[r2SCAN+rVV10 with HSE06 band edges] CsPbCl3(100) (Pm-3m)/BaS(100) (Fm-3m) heterojunction: valence band lineup (CsPbCl3 measured from BaS) = 0.934 eV, conduction band lineup (CsPbCl3 measured from BaS) = -0.579 eV
[r2SCAN+rVV10 with HSE06 band edges] film of Pt(110) (Fm-3m) on La2Zr2O7(110) (Fd-3m) (remark: this method failed a lab check: a barrier's change between two metals on one substrate): n-type Schottky barrier = 2.43 eV, p-type Schottky barrier = 3.12 eV
[r2SCAN+rVV10] P-3m1 SnS2(0001) on I4/m Ga2Te5(101): work of separation W_sep = 0.199 J/m², shortest nearest-neighbor distance across the interface = 3.43 Å, potential step due to the interface dipole = 0.282 eV
[r2SCAN+rVV10 with HSE06 band edges] P42/mnm ZnF2(100) on P3121 GeO2(10-11): valence band lineup (ZnF2 measured from GeO2) = -0.165 eV, conduction band lineup (ZnF2 measured from GeO2) = 0.556 eV